Calculated properties

NiLaBN (P4/nmm, #129) by r2SCAN => mean Bader basin volume (La) 18.9 Å³, mean Bader basin volume (Ni) 12.2 Å³, mean Bader basin volume (B) 6.7 Å³, mean Bader basin volume (N) 14.2 Å³
SnNa$_2$K$_3$P$_3$ (Cmce, #64) by r2SCAN+rVV10 => mean Bader basin volume (K) 24.0 Å³, mean Bader basin volume (Na) 9.7 Å³, mean Bader basin volume (Sn) 22.1 Å³, mean Bader basin volume (P) 43.7 Å³
TaLaN$_2$ (R-3m, #166) by r2SCAN => mean Bader basin volume (La) 18.6 Å³, mean Bader basin volume (Ta) 11.1 Å³, mean Bader basin volume (N) 12.0 Å³
C15H26O3S (P1) by r2SCAN+rVV10 => mean Bader basin volume (C) 7.8 Å³, mean Bader basin volume (H) 6.3 Å³, mean Bader basin volume (O) 15.9 Å³, mean Bader basin volume (S) 16.5 Å³
WTa (Cmme, #67) by r2SCAN => mean Bader basin volume (Ta) 16.5 Å³, mean Bader basin volume (W) 17.2 Å³
BiCu$_5$Pd$_6$ (Cmmm, #65) by r2SCAN => mean Bader basin volume (Pd) 16.1 Å³, mean Bader basin volume (Cu) 11.4 Å³, mean Bader basin volume (Bi) 18.1 Å³
Pd$_4$CaP$_3$ (P4/mmm, #123) by r2SCAN => mean Bader basin volume (Ca) 12.6 Å³, mean Bader basin volume (Pd) 17.0 Å³, mean Bader basin volume (P) 16.2 Å³
Ta2VB4 (Immm) by r2SCAN => mean Bader basin volume (Ta) 12.6 Å³, mean Bader basin volume (V) 8.6 Å³, mean Bader basin volume (B) 8.7 Å³